Compound  Case  Theory  Remark  Result
a free-standing (100) film of 4 cation layers cut from polar orthorhombic (Pca21) HfO2  polar axis c, with 2 H2O taken up on each face per 25 Å² cell  one-shot HSE06 on r2SCAN+rVV10 orbitals and geometries  not checked against measurements; sensitive to the arrangement of H; the k-mesh can miss a band edge  electron affinity E_vac − EC (bulk EC, avg. of both faces) 0.38 eV
elemental silicon  Zn_{Si}-C_{Si}, charge 0, spin 1, about C3v symmetry, nucleus: Si with 3 Si at 2.35 Å and 1 Zn at 2.55 Å, with the most spin, mean of 3 alike  PBEsol on HSE06 geometries  the isotropic part lacks core polarization  ²⁹Si Fermi contact term -42.1 MHz; anisotropic HF interaction constant b for ²⁹Si (defined by A∥ = a + 2b) -10.7 MHz
SiHBrI⁺ + H + 2e⁻ channel in electron ionization of gaseous SiH2BrI  -  r2SCAN-D4//ωB97X-D3(BJ)  not checked against measurements  0 K thermochemical limit for the reaction 11.13 eV
bare RuAl(110)  C atom (in CH3S; bonded to 3 H and S) of reacted MeSH (split into CH3S (on Ru) and H (on Ru)), coverage 1.00 per nm²  PBEsol ΔSCF on r2SCAN+rVV10 geometries  not checked against measurements; other products may be lower  core-level C 1s binding-energy shift (relative to C bonded to 3 H and S in gaseous MeSH, after adding the adsorbate-free surface's work function) -2.38 eV
an In vacancy with added H near the interface of amorphous Al2O3 on amorphous In3GaZn2O8  2.3 Å into the amorphous In3GaZn2O8 from interface 1  TASK  one site in one model; shallow levels aren't counted; the passivant doesn't stay bonded at the defect; the defect moves or rebonds away from this site; includes a wider rearrangement of the stack  lowest-formation-energy charge state with the Fermi level at the valence band edge of amorphous In3GaZn2O8 1 e; charge state of lowest formation energy at the conduction band minimum of amorphous In3GaZn2O8 -2 e
the Σ5 (210)[001] symmetric tilt grain boundary in fcc Cu  pulled along its normal at 0 K with the lateral lattice held, 30-site bicrystal 3.6 Å across at its narrowest with boundaries 12 Å apart, 520 eV cutoff, strain counted from the clean bicrystal's length  r2SCAN meta-GGA  not fully relaxed  largest void radius at 21% strain (measured to the nearest nucleus) 2.9 angstrom; largest lateral slip between neighbouring atoms (at 21% strain) 1.3 Å
amorphous In-Ga-Zn oxide (In:Ga:Zn = 5:1:3)  O atom (neighbours Ga at 1.83 Å (which has 4 O), Zn at 1.96 Å (4 O), Zn at 2.05 Å (4 O), In at 2.48 Å (6 O); 2.5 Å from the defect) at interstitial H (charge -1; as H on metal; nearest metals In at 1.8 Å, Zn at 1.9 Å, In at 2.3 Å, Ga at 2.5 Å and Zn at 3.4 Å)  r2SCAN ΔSCF  not checked against measurements; a learned potential made the glass; usually not the lowest form at this charge; without the cell's charged background, about 0.2 eV higher per unit of positive charge  ΔEB(O 1s) with respect to the pristine-film O average -0.11 eV
NH3-promoted Si–N hydrolysis of the silicon nitride model cluster SiF3-N(SiH3)2 in water  3 further explicit waters, etchant at 1 mol/L, associative path  LC-ωPBE-D3(BJ)/SMD//B3LYP-D4  this method missed its lab check  ΔG(separated reactants → reactant complex) at 25 °C 35.4 kJ mol⁻¹; ΔG for forming the first intermediate, an adduct, from the separate reactants at 25 °C 3.1 kJ mol⁻¹; ΔG(IM2) relative to isolated reactants (adduct, T = 25 °C) -44.3 kJ mol⁻¹; Gibbs free energy of TS3 (H transfer) relative to the separated reactants at 25 °C 10.0 kJ mol⁻¹; ΔG(separated reactants → adduct IM3) at 25 °C 3.0 kJ mol⁻¹; ΔG‡ of TS4 measured from the separated reactants at 25 °C (Si–N scission and H transfer) 2.2 kJ mol⁻¹